Simulation summary

Q: What does r²SCAN+rVV10//rev-vdW-DF2 give for the reaction O2* → 2 O* on Ir(111) precovered with 1.2 (Cp) per nm² (1.61 nm² cell) (remark: the same calculation in rev-vdW-DF2 missed its lab check on clean surfaces' barriers; any barrier to entering the layer is left out)?
A: The transition-state energy referenced to the vapor-phase reactant is -1.37 eV.

Q: What does r²SCAN+rVV10//rev-vdW-DF2 give for the reaction AlH3(N(CH3)3)* → AlH3* + N(CH3)3* on Mo(110) precovered with 10.7 O per nm² (1.12 nm² cell) (remark: the same calculation in rev-vdW-DF2 missed its lab check on clean surfaces' barriers; the layer has a lower arrangement that the search missed; the layer rearranges into a higher form than its reference, and a lower one may exist; only an estimate, as no saddle converged; further bonds break past the saddle)?
A: The transition-state energy referenced to the vapor-phase reactant is -1.58 eV.

Task: estimate the RPBE//rev-vdW-DF2 result for the surface reaction Ru(acac)3(ads) → Ru(acac)2(ads) + acac(ads) on Ru(0001) at an initial Al coverage of 13.2 nm⁻² (1.59 nm² cell, acac: acetylacetonate) (remark: the surface itself rearranges; the search may have missed a lower arrangement of the layer; DFT didn't follow the whole path).
Answer: transition-state energy referenced to the vapor-phase reactant 1.40 eV